Computed values

formula	system	theory	remark	¹³C isotropic hyperfine parameter a_iso [MHz]	¹³C anisotropic hyperfine parameter b (A∥ = a + 2b) [MHz]
diamond (C)	substitutional osmium (OsC), charge +1, spin 1/2, about D2d symmetry, nucleus: C with 3 C at 1.51 to 1.52 Å and 1 Os at 1.83 Å, 1.83 Å from the atom with the most spin, mean of 4 alike	r2SCAN on HSE06 geometries	another electronic state than HSE06's; in a test radical the isotropic part was over 25% off the all-electron value	-11.5	-1.13